[r2SCAN meta-GGA] HfMnGe [P4/nmm]: saturation magnetisation μ_0M_s = 0.75 T, spin polarization at the Fermi level = -26 %